| compound | space group | system | functional | remark | result |
|---|---|---|---|---|---|
| fluorinated α-Al2O3(0001), with 15.3 bridging F per nm², then modified (O replaced by 2 F: 0.7 per nm²) | - | recoil ejection of AlF from the surface, kick along the outward normal to the group AlF as a whole with ligands that it shared with its neighbours, which has 2 Al-O, 3 Al-F and 1 F-Al bonds to the surface and whose Al lies 3.50 Å below the highest atom, 1.37 nm² cell at 0 K, one trajectory after a recoil of 13.75 eV, the departing fragment being the kicked atoms with any ligands that hung on them, less any that have broken away | r²SCAN molecular dynamics | may be off, as the trajectory didn't conserve energy well | peak retarding force on the leaving fragment 8.96 eV/Å; rise of the departing fragment at the peak restoring force 0.62 Å |
| Ba-substituted polar orthorhombic ZrO2 with Ba on 6.25% of cation sites and 3.12% of the O sites vacant to compensate it | - | polar-phase (001) in-plane lattice, ε∥ = +2%, this phase in its lowest-energy epitaxial orientation, single quasirandom Zr30Ba2O62 supercell | r²SCAN+rVV10 | not checked against measurements | energy relative to the polar orthorhombic Pca2_1 film -18.1 meV per formula unit |
| unsupported 6-cation-layer (111) slab cleaved from ferroelectric o-ZrO2 (Pca21) | - | P along [001], 1×2 supercell, 2 each of OH⁻ on the (+) polar surface and H⁺ on the (−) polar surface, Zr-site doping with 2 Al plus 1 O vacancy per 92 Å² supercell, Al in cation layer 1 counted from the (−) surface | r²SCAN on r²SCAN+rVV10 geometries | not checked against measurements; includes a lasting rearrangement of the host; sensitive to the arrangement of H | change in the vacuum level difference across the slab relative to the undoped slab (positively polarised face minus negatively polarised face) -0.13 eV |
| intermediate of the gas-phase ligand exchange Ni(dmap)2 + AlH3 → NiH(dmap) + AlH2(dmap) | - | singlet, with both the old and the new bonds, off the path; dmap: 1-dimethylamino-2-propoxide | PBE0-D3(BJ)//ωB97X-D3(BJ) | not checked against measurements; spin-contaminated | enthalpy relative to the separated reactants at 298 K -169.3 kJ mol⁻¹ |
| ScAl | Pm-3m, no. 221 | B at a vacancy trap on the Al sublattice, B coordination: 8 Sc + 6 Al | DFT (r2SCAN) | - | d_min(B-Sc) 2.74 Å; d_min(B-Al) 3.47 Å; off-center displacement of B from the vacancy at the nearest ideal Al site 0.00 Å |
| hexagonal lanthana | - | (Hf_La–V_O) defect complex, charge -2, spin 3/2, on the O site with 4 La at a mean 2.39 Å, about C3v symmetry, nucleus: O with 1 Hf at 2.02 Å and 3 La at 2.43 to 2.67 Å, 2.67 Å from the atom with the most spin, mean of 3 alike | hybrid DFT (HSE06) | the ground state is unsure | principal component of A(¹⁷O) with the smallest absolute value 0.52 MHz; intermediate-magnitude principal value of the ¹⁷O hyperfine tensor -1.74 MHz; largest-magnitude principal value of the ¹⁷O hyperfine tensor -4.08 MHz; A_iso^core(¹⁷O) 1.60 MHz |
| reaction Al(C2H5)2(Cp)* → Al(C2H5)2* + (Cp)* on Al-terminated NiAl(100) | - | - | harmonic transition-state theory on RPBE//rev-vdW-DF2 | no saddle was found on the path | log10 of the reverse rate coefficient in s⁻¹ per surface site at 300 °C, for unit coverages of the reacting species 4.8; log10 of the reactive sticking probability at 300 °C 0.0 |
| gas-phase reaction Hf(MeCp)2(CH3)2 + cyclo[CH2SiH2CH2SiH2] → Hf(CH2SiH2CH2SiH2(cyclo[CHCHCHCHC(CH3)]))(MeCp)(CH3)2 | - | second reactant: a molecular model of a carbosilane ring of two Si; surface modeled: a low-k organosilicate | r²SCAN-D4//ωB97X-D3(BJ) | not checked against measurements; another of the model's groups binds in the highest saddle, which may lie too low; part of the path wasn't followed, so the barrier may be higher | 298 K activation enthalpy for the singlet channel measured from the separated-reactant asymptote 204.4 kJ mol⁻¹ |